First-principles data

Q: What does PBEsol+DMFT give for Fe2OSe3Zn2 [C222] (at the lattice parameters of Fe2Zn2OTe3)?
A: The largest screened d-shell local moment in the paramagnetic phase is 3.131 Bohr magnetons and the largest instantaneous d-shell magnetic moment is 3.225 Bohr magnetons.

Q: What does PBEsol+DMFT give for As2La2O2PdZn [P-4m2] (-0.8% axial strain in the [100] direction)?
A: The largest screened d-shell local moment in the paramagnetic phase is 0.053 Bohr magnetons, the largest instantaneous d-shell magnetic moment is 0.766 Bohr magnetons and the mass enhancement factor is 1.023.

Q: What does PBEsol+DMFT give for CaNi4O8 [R-3m]?
A: The largest screened d-shell local moment in the paramagnetic phase is 1.770 Bohr magnetons and the largest instantaneous d-shell magnetic moment is 1.838 Bohr magnetons.

Task: estimate the PBEsol+DMFT result for AlCuNiZr [P-6m2] (remark: doubtful: differences from other cells or methods may come from unequal k-meshes, smearings or other settings).
Answer: largest screened d-shell local moment in the paramagnetic phase 0.063 Bohr magnetons, largest instantaneous d-shell magnetic moment 1.006 Bohr magnetons and mass enhancement factor 1.087

Task: estimate the PBEsol+DMFT result for Pd4RuTi3 [P4/mmm].
Answer: largest screened d-shell local moment in the paramagnetic phase 0.151 Bohr magnetons, largest instantaneous d-shell magnetic moment 1.596 Bohr magnetons and mass enhancement factor 1.136

Q: What does PBEsol+DMFT give for S4SiTi [I41/amd]?
A: The largest screened d-shell local moment in the paramagnetic phase is 0.000 Bohr magnetons and the largest instantaneous d-shell magnetic moment is 1.477 Bohr magnetons.

Task: estimate the PBEsol+DMFT result for NiPt [R-3m].
Answer: largest screened d-shell local moment in the paramagnetic phase 0.476 Bohr magnetons, largest instantaneous d-shell magnetic moment 1.066 Bohr magnetons and mass enhancement factor 2.106

Task: estimate the PBEsol+DMFT result for RuTa5 [Cmmm].
Answer: largest screened d-shell local moment in the paramagnetic phase 0.002 Bohr magnetons, largest instantaneous d-shell magnetic moment 1.514 Bohr magnetons and mass enhancement factor 1.013

Task: estimate the PBEsol+DMFT result for GeMn2Pd [P4/mmm].
Answer: largest screened d-shell local moment in the paramagnetic phase 3.575 Bohr magnetons and largest instantaneous d-shell magnetic moment 3.718 Bohr magnetons

Task: estimate the PBEsol+DMFT result for CuInMn2S4 [I-42m].
Answer: largest screened d-shell local moment in the paramagnetic phase 4.778 Bohr magnetons and largest instantaneous d-shell magnetic moment 4.801 Bohr magnetons

Task: estimate the PBEsol+DMFT result for MnV2 [I41/amd].
Answer: largest screened d-shell local moment in the paramagnetic phase 2.681 Bohr magnetons and largest instantaneous d-shell magnetic moment 3.172 Bohr magnetons

Task: estimate the PBEsol+DMFT result for NbRh2Zn [I4/mmm].
Answer: largest screened d-shell local moment in the paramagnetic phase 0.046 Bohr magnetons, largest instantaneous d-shell magnetic moment 1.702 Bohr magnetons and mass enhancement factor 1.106

Q: What does PBEsol+DMFT give for AuCr2Ir5 [I4/mmm]?
A: The largest screened d-shell local moment in the paramagnetic phase is 1.938 Bohr magnetons, the largest instantaneous d-shell magnetic moment is 2.725 Bohr magnetons and the mass enhancement factor is 2.562.

Task: estimate the PBEsol+DMFT result for Ba2Ni3S5 [Cmmm].
Answer: largest screened d-shell local moment in the paramagnetic phase 0.966 Bohr magnetons and largest instantaneous d-shell magnetic moment 1.138 Bohr magnetons

Q: What does PBEsol+DMFT give for TiF2Cl2 [P2/c] (at 4.5 GPa)?
A: The largest screened d-shell local moment in the paramagnetic phase is 0.000 Bohr magnetons and the largest instantaneous d-shell magnetic moment is 1.185 Bohr magnetons.

Q: What does PBEsol+DMFT give for AuCrZr2 [Fm-3m]?
A: The largest screened d-shell local moment in the paramagnetic phase is 1.077 Bohr magnetons, the largest instantaneous d-shell magnetic moment is 2.267 Bohr magnetons and the mass enhancement factor is 1.517.